Calculated properties

Task: estimate the PW6B95-D3(BJ)//ωB97X-D3(BJ) result for the product complex of the gas-phase ligand exchange SiBr4 + AlH3 → SiHBr3 + AlH2Br (singlet) (remark: not checked against measurements).
Answer: H_rel (298 K, separated reactants as zero) -115.9 kJ mol⁻¹

Q: What does RPBE//r2SCAN+rVV10 give for the reaction 1/2 Cl2(g) → Cl(surface) on slab of Mo(110) with preadsorbed O (0.50 ML, 2×1 pattern, threefold hollow positions) and 7.2 Cl atoms subsequently adsorbed per nm² (1.12 nm^2 surface supercell) (remark: r2SCAN+rVV10 missed its lab check; a rebuilt layer, which a real surface needn't reach)?
A: The average reaction energy from zero to this coverage is -1.27 eV and the coverage-averaged reaction energy, 3.6 nm⁻² → this coverage is -0.64 eV.

Task: estimate the r2SCAN on r2SCAN+rVV10 geometries result for a Cl atom (bonded to Zr; one of 2 alike) of intact adsorbed ZrCl4 on bare Si(100) in the p(2×2) buckled-dimer reconstruction (surface coverage 0.85 nm⁻²) (remark: partly dissociated, with a bond stretched by over 18%; at best metastable, as a reacted form is lower).
Answer: ground-state partial charge on Cl from Bader analysis -0.59 e, Bader charge of Cl with the core hole (hole charge included) 0.06 e and adsorbate Bader electron gain in the core-hole state (overstates charge transfer) 0.41

Task: estimate the DFT-r2SCAN result for an O atom (bonded to 2 In and 2 Ga; to 1 In and 2 Ga without the defect; 3.97 Å from the defect) at an O vacancy (charge +2; the missing O was bonded to 1 In, 2 Ga and 1 Zn; nearest metals In at 2.2 Å, Ga at 2.2 Å, Ga at 2.4 Å, Zn at 3.1 Å and Ga at 3.2 Å) in a-In–Ga–Zn–O with cation ratio In:Ga:Zn = 4:2:3 (remark: not checked against measurements; a learned potential made the glass; the structure isn't a minimum in HSE06; without the cell's charged background, about 0.2 eV higher per unit of positive charge; with the core hole its sign may differ).
Answer: initial-state O 1s core-level binding energy shift relative to the O average in the defect-free film -0.07 eV and O 1s binding energy shift in the initial-state approximation, relative to the same atom without the defect 0.17 eV

Task: estimate the PBEsol on rescaled r2SCAN geometries result for a free-standing 1.76 nm thick (111) film of Rh in Fm-3m (8 atomic layers) (remark: the relaxation wasn't fully converged; functionals differ widely on its moments).
Answer: density of states at the Fermi level 1.28 states/(eV atom)

Task: estimate the DFT-r2SCAN result for LuAg2 in I4/mmm.
Answer: a-axis lattice constant 3.634 Å and cell parameter along the c axis 9.112 Å
Measurements on LuAg2 (I4/mmm) find a = 3.628, c = 9.113 Å (MoSi2 type).

Q: What does CCSD(T)//ωB97X-D3(BJ) give for the gas-phase dissociative ionization e⁻ + SnHBr → SnH⁺ + Br + 2 e⁻ (remark: not checked against measurements)?
A: The reaction threshold energy from thermochemistry at 0 K is 10.57 eV.

Task: estimate the ωB97M-V/SMD//B3LYP-D4 with 12 explicit outer waters plus a DLPNO-CCSD(T) correction found without them result for the reaction [Hg(NH₃)₃(H₂O)₂]²⁺ + NH₃ ⇌ [Hg(NH₃)₄]²⁺ + 2 H₂O in aqueous solution (remark: the same calculation in ωB97M-V/SMD missed its lab check; the method's mean absolute error on like measurements is 2.3 log units).
Answer: log₁₀ K_bind (25 °C) 2.6

Task: estimate the ωB97X-D3(BJ) result for TiF₄ + SiF₂ → Ti(SiF₃)F₃ (insertion, gas phase).
Answer: Ti Hirshfeld charge (product) 0.69 e and Si Hirshfeld charge (product) 0.46 e

Q: What does r2SCAN+rVV10 give for tetragonal ZrO₂:Ge (P42/nmc, Ge at 6.25% of cations) (epitaxial constraint: polar phase (001), biaxial strain -1%, orientation of lowest energy for this phase, 1 SQS, Zr₃₀Ge₂O₆₄) (remark: this method missed its lab check)?
A: The energy difference from the polar Pca2_1 film, E − E_film(Pca2_1) is -16.9 meV per formula unit.

Task: estimate the r2SCAN+rVV10 result for the reaction Cu* + 2 HCl(g) + 2 NH3(g) → CuCl2(NH3)2(g) + H2(g) at the added Cu atom (originally bonded to 3 Cu) on Cu(111) slab with an adatom (1.37 nm^2 surface supercell) (remark: not checked against measurements).
Answer: net reaction energy per atom removed -1.86 eV

Q: What does ωB97M-V//ωB97X-D3(BJ) give for gas-phase fragmentation of the TiOCl₂⁻ anion to Cl⁻ and neutral TiOCl (remark: not checked against measurements; unsure, as CCSD(T) disagrees)?
A: The ΔE of dissociation at 0 K is 3.45 eV.